{"compound": "Er6MnTe2", "space_group": "No. 189", "method": "r2SCAN+rVV10", "ρλ figure of merit along the worst transport axis [×10⁻¹⁶ Ω m²]": 61.5, "transport spin polarization [%]": -27}
{"compound": "Mg3IrCu", "space_group": "No. 63", "method": "r²SCAN", "ρλ figure of merit along the worst transport axis [×10⁻¹⁶ Ω m²]": 18.9}
{"compound": "YbB2C", "space_group": "No. 135", "method": "r²SCAN", "ρλ figure of merit along the worst transport axis [×10⁻¹⁶ Ω m²]": 64.5}
{"compound": "Ti5Co4Ag", "space_group": "No. 123", "method": "r²SCAN", "ρλ figure of merit along the worst transport axis [×10⁻¹⁶ Ω m²]": 23.1, "transport spin polarization [%]": 59}